Computed values

r2SCAN on HSE06 geometries run on monoclinic ZrO2 (space group P21/c), N on O's site next to Sr on Zr's site, charge +2, spin 1/2, on the O site with 3 Zr at a mean 2.09 Å, about C1 symmetry, nucleus: Zr with 7 O at 2.01 to 2.35 Å, 3.15 Å from the atom with the most spin (remark: the isotropic part lacks core polarization; in a test radical the isotropic part was over 25% off the all-electron value) finished: axial ⁹¹Zr hyperfine coupling b (A∥ = a + 2b) = -2.30 MHz
PBEsol on HSE06 geometries run on HfZrO4 (space group Pc), Sc on Hf's site next to Ti on Hf's site, polar orthorhombic phase, Hf and Zr in alternate (001) planes, charge 0, spin 1/2, about C1 symmetry, nucleus: Zr with 7 O at 2.03 to 2.26 Å, 3.16 Å from the atom with the most spin (remark: hardly checked against measurements for such a metal; a lower, rearranged state exists; the isotropic part lacks core polarization) finished: axial ⁹¹Zr hyperfine coupling b (A∥ = a + 2b) = -0.47 MHz